Calculated properties

amorphous SiO2 with a methylated surface, used as a model of SiOCH, having 2.8 Si-CH3 and 1.4 OH per square nanometer, reaction [C5H9O2]* + Ru(tmm)(CO)3 → [C5H9O2]Ru(tmm)(CO)2* + CO (Ru(tmm)(CO)3 = tricarbonyl(trimethylenemethane)ruthenium) at a full inhibitor layer of pivalic acid (bound by tBuCOOH + OH* → C5H9O2* + H2O; 0.7 per nm²), 1.45 nm² surface unit cell, gas-phase pressure of 10 Pa by transition-state theory on ωB97M-V//r²SCAN+rVV10 (remark: not checked against measurements; an unconfirmed saddle; one patch of a glass that a learned potential made; the slab may have a lower form; with estimated vibrations) → log10(net TOF / s⁻¹) at 150 °C, without competing reactions -16.9, log10(net TOF / s⁻¹) at 250 °C, without competing reactions -13.8, log10(net TOF / s⁻¹) at 350 °C, without competing reactions -11.6